Simulation summary

rhombohedral ScTi2Fe9 (R-3m) was studied in r²SCAN, where its product of resistivity and electron mean free path along the least favourable axis equals 43.5 ×10⁻¹⁶ Ω m² and its transport spin polarisation equals 15 %. tetragonal ordered Hf1.5Zr0.5Pd (P4mm) was studied in r²SCAN, where its product of resistivity and electron mean free path along the least favourable axis equals 16.1 ×10⁻¹⁶ Ω m².